Simulation summary

Within Stillinger-Weber (force field), Cd4Zn4Se7Te [No. 25] (strained +1.5% in shear between [001] and [100]) is found to have an E_strain of 0.586 meV/atom and a shear component of the stress tensor of 0.480 GPa.
Within LDA, Mg2MnSe3 [Imm2] is found to have a CBM effective mass of 1.81 m₀.
In2Ga2P3As [No. 6] (+1.5% equibiaxial strain in (001), other strain components zero) was studied in PBEsol, where its E_strain equals 4.973 meV/atom and its average in-plane stress (tensile positive) equals 2.296 GPa.
Within r2SCAN, Co5CuP (cobalt copper phosphide) [No. 123] is found to have a ρ of 8.144 g/cc, a nearest-neighbor distance averaged over all atoms of 2.307 Å, a cell parameter a of 3.658 Å, a c of 5.929 Å and an average distance from the Co site to its first coordination shell of 2.405 Å.
Within MS0, V4TaC5 (vanadium tantalum carbide) [No. 87] is found to have a DOS near E_F (about ±0.2 eV) of 0.525 states/eV per atom.
cubic perovskite CaVO3 was studied in r²SCAN+rVV10, where its V/N equals 10.7 Å3/atom.
AgAlGeS4 [No. 82] (+2% [001] uniaxial strain, lateral dimensions fixed) was studied in SCAN0, where its computed band-gap energy equals 4.11 eV.
Within PBEsol, MgHgZn3Se5 (magnesium mercury zinc selenide) [No. 44] is found to have a CBM effective mass of 0.08 m₀.